Simulation summary

| Crystal | Symmetry | Case | Functional | Remark | Result |
|---|---|---|---|---|---|
| In2GaAlP4 | Pm | Ge substituting for P (site 3 of 8), 1 in 16 | r²SCAN+rVV10 | doubtful | net spin moment of the cell 0.386 μB; largest spin moment on one atom 0.086 μB |
| Hf2Zr2NbS10 | P3m1 | neutral Zr vacancy (site 1 of 2), 45-atom cell | r²SCAN+D3(BJ) | doubtful: the cells may differ in a second way, such as a distortion that only some of them made, so their differences needn't come from the stated change | density of states within about 0.4 eV of the Fermi level 0.111 states/eV per atom |